amorphous Si84P11B5 oxide
functional: r2SCAN
remark: a learned potential made the glass
static dielectric constant ε0: 3.737